First-principles data

- UAl (Pmma): DFT-r2SCAN maximum local magnetic moment 0.90 μ_B, μ0M 0.00 T, magnitude of the spin polarisation of the Fermi-level density of states 0.00 %, min(E_non-FM) − EFM -24 meV per magnetic atom
- EuB2S4 (P21/c): DFT-r2SCAN maximum local magnetic moment 6.87 μ_B, μ0M 0.63 T, min(E_non-FM) − EFM 1 meV per magnetic atom
- Li2Ti3O6 (Fddd): DFT-r2SCAN (remark: the magnetic order is undecided) maximum local magnetic moment 0.41 μ_B, μ0M 0.20 T, magnitude of the spin polarisation of the Fermi-level density of states 39 %, min(E_non-FM) − EFM 0.0 meV per magnetic atom
- MnPd12Bi3 (P4/mmm): DFT-r2SCAN (remark: the magnetic order is undecided) maximum local magnetic moment 4.28 μ_B, μ0M 0.00 T, magnitude of the spin polarisation of the Fermi-level density of states 0.00 %, min(E_non-FM) − EFM -1 meV per magnetic atom